Calculated properties

compound & space group & system & theory & remark & ω$_{max}$(Γ) [cm⁻¹] \\
\hline
AlGa$_3$As$_2$Sb$_2$ & Pmm2 & using the Ga$_3$AlP$_2$Sb$_2$ cell parameters & GGA-PBEsol & without LO-TO splitting & 370 \\